Ag2CdO4 (space group I41/a)
functional: r2SCAN
lattice parameter a: 5.874 Å
lattice parameter c: 10.03 Å
theoretical density: 7.524 g/cc
average distance from each atom to its closest neighbor: 2.055 Å